SrCuInSe₃ (P2₁/m, no. 11); HSE12; calculated Eg 1.44 eV